orthorhombic CsAlSiO4 (Pna2_1, no. 33) by r2SCAN0 -> formation energy from the elements -3.1 eV per atom